DFT results

Formula; System; Functional; Remark; Mixing enthalpy ΔH_mix with respect to HfZrSe2Te2 and HfZrS2Te2 in the same 2D structure [meV/atom]
ordered Hf0.5Zr0.5Se0.5S0.5Te; isolated sheet; DFT (PBE); doubtful: it includes the strain energy of another functional's geometry; 1.665